We ran r2SCAN+rVV10 on m-ZrO2 (P21/c) with Ce on 6.25% of cation sites, layered dopant ordering in contiguous cation planes normal to the polar-phase c axis (Zr30Ce2O64 cell at its equilibrium lattice parameters) and found that its εr^S (static, mean) is 20.7, its lowest principal static κ at fixed strain is 17.0, its intermediate principal value of the clamped static dielectric tensor is 21.7 and its largest principal static dielectric constant at fixed strain is 23.3.
When Ir_Si in beta-N4Si3 (net spin moment: 2 μB for charge -1, 1 μB for charge -2) is calculated with HISS (remark: the spin is unsure; such values missed their lab check), the PL band width W(0 K) for hole capture by the -2 state is 0.49 eV.
We ran r2SCAN with HSE06 band edges on Ga_Y in trigonal FOY (μi = μi(pure element) for every species) (remark: not checked against measurements) and found that its formation energy (EF = Eg/2) is 5.87 eV and its most stable charge state with the Fermi level at midgap is 0.00 e.
When Ir2Si [Pnma] (r2SCAN structure, axes b < a < c) is calculated with LAK + Boltzmann transport with a constant relaxation time (remark: the same calculation in r2SCAN missed its lab check on Hall coefficients for a constant mean free path; a component's sign depends on the scattering that is assumed), the low-field ordinary Hall constant at 295 K for a field applied along the a direction (positive if hole-like) is 4.64 ×10⁻¹⁰ m³/C, the weak-field ordinary Hall coefficient at 295 K with the magnetic field along the b axis is 1.56 ×10⁻¹⁰ m³/C, the 295 K low-field ordinary Hall coefficient (B along c, electrons negative, holes positive) is 0.863 ×10⁻¹⁰ m³/C and the low-field ordinary Hall constant at 295 K, averaged over field directions (positive if hole-like) is 2.35 ×10⁻¹⁰ m³/C.
We ran scalar-relativistic r2SCAN on an isolated pair of neutral Li and V atoms (lowest electronic state found) and found that its HOMO energy at 0.7 Å is -5.12 eV, its HOMO energy at 0.8 Å is -4.90 eV, its HOMO energy at 0.9 Å is -4.74 eV, its HOMO energy at 1 Å is -4.61 eV, its HOMO energy at 1.1 Å is -4.06 eV and its HOMO energy at 1.2 Å is -3.71 eV.
We ran RPBE on interstitial N at the (211) twin boundary in C11b MoSi2 (one solute atom per 0.85 nm²) (remark: not checked against measurements) and found that its Rice-Wang ΔW_sep per solute, most favorable free-surface site on either side of the fracture (< 0 embrittling) is -1.73 eV.
When the reaction CHNH* → CH* + NH* on Ru(10-15) is calculated with rev-vdW-DF2 (remark: not checked against measurements), the ΔE_rxn (species adsorbed separately) is -0.57 eV.
We ran optB88-vdW//rev-vdW-DF2 on the elementary step cyclo[CH2CH2CH2CH2CH2]* → cyclo[CH2CH2CH2CH2CH]* + H* on the Ir(111) surface (remark: the same calculation in rev-vdW-DF2 missed its lab check) and found that its activation barrier relative to the adsorbed reactant is 0.69 eV and its ETS relative to the gas-phase reactant is 0.00 eV.
When wurtzite Al0.67Sc0.33N with 16.7% B on the cation sublattice ((0001) film, +3% epitaxial strain, one Al24Sc16B8N48 SQS supercell) is calculated with r²SCAN (remark: the same calculation in r2SCAN+rVV10 missed its lab check), the electronic dielectric constant in the basal plane is 5.27 and the ε∞ (E ∥ c) is 5.46.
We ran r2SCAN + 3- and 4-phonon and isotope scattering on zinc-blende InP [F-43m] (remark: not checked against measurements) and found that its average phonon scattering rate at 0.5 THz and 300 K is 1.3 ns⁻¹, its average phonon scattering rate at 1 THz and 300 K is 5.3 ns⁻¹, its average phonon scattering rate at 1.5 THz and 300 K is 5.8 ns⁻¹, its average phonon scattering rate at 2 THz and 300 K is 20 ns⁻¹ and its average phonon scattering rate at 3 THz and 300 K is 29 ns⁻¹.
We ran r²SCAN on Pca2_1 Hf0.5Zr0.5O2:La with 6.25% La on the cation sublattice and 1.56% compensating plus 1.56% uncompensated V_O on the O sublattice (zero stress, one Hf15Zr15La2O62 special quasirandom structure (SQS)) (remark: not checked against measurements) and found that its bulk modulus K (VRH) is 194 GPa and its GH is 99 GPa.
We ran optB86b-vdW on r2SCAN geometries on CW2 [P-31m] and found that its E_f (against diamond) is -0.1 eV atom⁻¹.